| crystal | symmetry | case | functional | remark | hole-capture cross section of the -1 charge state at 300 K, direct multiphonon process [cm²] | hole-capture cross section of the -1 charge state at 150 K, direct multiphonon process [cm²] | hole-capture cross section of the -1 charge state at 450 K, direct multiphonon process [cm²] | direct multiphonon rate coefficient for hole capture at T = 300 K into the defect with initial charge q = -1 [cm³/s] | Ea(σp) near 300 K, q = -1 before capture [eV] |
|---|---|---|---|---|---|---|---|---|---|
| 3C-SiC | F-43m | B on C's site, net spin 1 μB at charge 0 and 0 μB at charge -1 | HSE06 + one-dimensional multiphonon theory | the carrier changes its orbital on the way; from an extrapolated curve; near or past the s-wave limit, so it only shows fast capture; such values missed their lab check badly, and real capture can be far faster | 1.1e-13 | 2.1e-13 | 8.4e-14 | 9.9e-07 | -0.02 |